At the rev-vdW-DF2 level, Ti(cyclo[CCHCHCHCHCH]) adsorbed on Si/Ti-terminated C54-TiSi2(131) (axes a < b < c) shows a sum of net atomic Bader charges over the adsorbate of -0.56 e, a ΔΦ upon adsorption (1 adsorbate per 1.11 nm²) of -0.57 eV and an ω_max of the adsorbate (harmonic) of 3114 cm⁻¹.
According to rev-vdW-DF2, CH₂CH₂OH adsorbed on Ru(0001) precovered with 1.3 dmbd per nm² (1.59 nm² cell, dmbd: 2,3-dimethylbutadiene) has a sum of net atomic Bader charges over the adsorbate of -0.29 e, a change in work function due to adsorption of -0.23 eV and an ω_max of the adsorbate (harmonic) of 3504 cm⁻¹.
At the rev-vdW-DF2 level, ZrI adsorbate on D0₂₃-type ZrAl₃(110), Al termination shows a sum of net atomic Bader charges over the adsorbate of 0.47 e, a ΔΦ upon adsorption (1 adsorbate per 1.47 nm²) of 0.54 eV and an ω_max of the adsorbate (harmonic) of 246 cm⁻¹.
At the rev-vdW-DF2 level, N2H4 adsorbed on Ir(211) precovered with 1.6 hfac per nm² (1.82 nm² cell, hfac: hexafluoroacetylacetonate) shows a sum of net atomic Bader charges over the adsorbate of 0.37 e, a change in work function due to adsorption of -0.75 eV and an ω_max of the adsorbate (harmonic) of 3379 cm⁻¹.
According to rev-vdW-DF2, CHCCCHCHC adsorbed on O-precovered Rh(211) with 5.6 O atoms per nm² (1.07 nm² cell) (remark: the layer rearranges into a higher form than its reference, and a lower one may exist; the search may have missed a lower arrangement of the layer) has a sum of net atomic Bader charges over the adsorbate of -0.73 e, a change in work function due to adsorption of -0.43 eV and an ω_max of the adsorbate (harmonic) of 3077 cm⁻¹.
According to rev-vdW-DF2, atomic F adsorbed on Si-terminated tetragonal WSi2(112) precovered with 9.6 F per nm² (1.24 nm² cell) (remark: the surface itself rearranges; may include a further rebuilding of the surface) has a sum of net atomic Bader charges over the adsorbate of -0.85 e, a change in work function due to adsorption of 0.14 eV and an ω_max of the adsorbate (harmonic) of 638 cm⁻¹.
According to rev-vdW-DF2, SiH3CH3 adsorbed on Si-terminated CoSi2(111) precovered with 6.3 CH2CHCH2 per nm² (1.12 nm² cell) (remark: the surface itself rearranges; the search may have missed a lower arrangement of the layer) has a sum of net atomic Bader charges over the adsorbate of 0.00 e, a change in work function due to adsorption of 0.01 eV and an ω_max of the adsorbate (harmonic) of 3027 cm⁻¹.
At the rev-vdW-DF2 level, TiF4 adsorbed on Al-terminated γ-TiAl(110) precovered with 17.5 F per nm² (1.37 nm² cell) (remark: the surface itself rearranges; the layer rearranges into a lower form than its reference; an adsorbed state may be short-lived; the layer has a lower arrangement that the search missed; the search may have missed a lower arrangement of the layer; may include a further rebuilding of the surface) shows a sum of net atomic Bader charges over the adsorbate of -0.01 e, a change in work function due to adsorption of 0.11 eV and an ω_max of the adsorbate (harmonic) of 772 cm⁻¹.
At the r²SCAN+rVV10 level, BCl3 adsorbed on GaAs(100)-(2×2), ending in As-S pairs (coverage 0.78 per nm², intact) shows an adsorbate charge state from Bader charge analysis (net charge, electron gain negative) of -0.36 e and a vacuum level shift upon adsorption of 0.77 eV.
According to r²SCAN+rVV10, C₂H₆ bound to hydroxylated bixbyite-phase In₂O₃(111), areal density of bridging OH 3.4/nm² (coverage 0.56 per nm², intact) has an adsorbate charge state from Bader charge analysis (net charge, electron gain negative) of -0.01 e and a vacuum level shift upon adsorption of -0.07 eV.
At the rev-vdW-DF2 level, the CH₂C(O)CHCCH adsorbate on the Al/Ru-terminated RuAl(110) facet shows a sum of net atomic Bader charges over the adsorbate of -1.72 e, a ΔΦ upon adsorption (1 adsorbate per 1.01 nm²) of -0.44 eV and an ω_max of the adsorbate (harmonic) of 3105 cm⁻¹.
According to r²SCAN+rVV10, H2 adsorbed on aminated monoclinic HfO2(001), with 3.8 bridging NH2 and 3.8 bridging OH per nm² (coverage 0.95 per nm², intact) (remark: the surface is metastable, as it has a lower form) has an adsorbate charge state from Bader charge analysis (net charge, electron gain negative) of 0.00 e and a vacuum level shift upon adsorption of -0.04 eV.
According to rev-vdW-DF2, O atom on the mixed Al/Co-terminated CoAl(110) surface bearing 3.3 Al(CH₃)/nm² (0.91 nm² cell) (remark: the program warned about an electronic state) has a sum of net atomic Bader charges over the adsorbate of -1.50 e, a change in work function due to adsorption of 0.04 eV and an ω_max of the adsorbate (harmonic) of 511 cm⁻¹.
According to rev-vdW-DF2, MoI₄ adsorbed on B-precovered Mo(110) with 23.2 B atoms per nm² (1.12 nm² cell) has a sum of net atomic Bader charges over the adsorbate of 0.34 e, a change in work function due to adsorption of -0.07 eV and an ω_max of the adsorbate (harmonic) of 226 cm⁻¹.
According to rev-vdW-DF2, SiH3N(CH3)2 adsorbed on Si-terminated NbSi2(10-12) precovered with 6.5 Br per nm² (1.53 nm² cell) (remark: the surface itself rearranges) has a sum of net atomic Bader charges over the adsorbate of 0.03 e, a change in work function due to adsorption of -0.13 eV and an ω_max of the adsorbate (harmonic) of 2998 cm⁻¹.
According to rev-vdW-DF2, Ni(PF3)4 adsorbed on Al/Ni-terminated NiAl(110) precovered with 2.4 CH3 per nm² (1.64 nm² cell) has a sum of net atomic Bader charges over the adsorbate of -0.11 e, a change in work function due to adsorption of -0.10 eV and an ω_max of the adsorbate (harmonic) of 897 cm⁻¹.
At the rev-vdW-DF2 level, CHCCHCHCHC on the Ni/Si-terminated NiSi(010) surface (b < a < c setting) (remark: the surface itself rearranges) shows a sum of net atomic Bader charges over the adsorbate of -3.11 e, a ΔΦ upon adsorption (1 adsorbate per 1.16 nm²) of -0.63 eV and an ω_max of the adsorbate (harmonic) of 3072 cm⁻¹.
According to r²SCAN+rVV10, MeOH adsorbed on fluorinated monoclinic ZrO2(001), with 7.5 bridging F per nm² (coverage 0.93 per nm², intact) has an adsorbate charge state from Bader charge analysis (net charge, electron gain negative) of 0.06 e and a vacuum level shift upon adsorption of -0.59 eV.